DFT (r2SCAN) predicts that a (101) slab of Al2 Cu1 Se4 in I-42m (14.3 Å thin film) has a calculated band gap of 0.00 eV. hybrid DFT (HSE06) predicts that a (100) slab of Nb3 Ni5 Sb5 in C2 (4.6 Å thin film) has a calculated band gap of 0.00 eV. HISS predicts that a (100) slab of Cd2 P4 Si1 Sn1 in I-4 (5.8 Å thin film) has a calculated band gap of 1.64 eV. HSE12s gives As1 La4 P1 Sb2 in Cmmm a calculated band gap of 0.00 eV. revPBE0 gives Ge2 S4 Se4 Si1 Sn1 in P2 a calculated band gap of 3.77 eV. DFT (r2SCAN) gives a (110) slab of Co2 Pt1 in I4/mmm (9.3 Å thin film) a calculated band gap of 0.00 eV. hybrid DFT (HSE06) gives Ba1 Co1 Fe1 P2 in I-4m2 a calculated band gap of 0.00 eV. r²SCAN+D3(BJ)-ATM gives a (010) slab of C1 N4 Zr5 in Immm (6.9 Å thin film) a calculated band gap of 0.00 eV. EV93 predicts that Ca2In2Bi3 in C2/m has a calculated band gap of 0.00 eV. hybrid DFT (HSE06) gives Na2 Pt1 Te2 in Cmc2_1 a calculated band gap of 1.44 eV. N12-SX gives a (001)-cut slab of scandium arsenide (ca. 14 Å thick) a calculated band gap of 0.00 eV. hybrid DFT (HSE06) gives the (100) surface of La4GaSb in C2/c (12.3 Å film) a calculated band gap of 0.00 eV. DFT (r2SCAN) gives Al4 Cu1 Nb1 Ru4 in Amm2 a calculated band gap of 0.00 eV. HSEsol predicts that the (010) surface of Y3Sc2InN6 in Cmmm (14.2 Å film) has a calculated band gap of 1.28 eV. HSE06+D3 predicts that antimony(III) sulfide in P2_1/c has a calculated band gap of 2.46 eV. In experiments on Sb2S3 (Pnma), the band gap is 1.62 eV. DFT (r2SCAN) predicts that Cr1 La3 O1 in Pm-3m has a calculated band gap of 0.00 eV.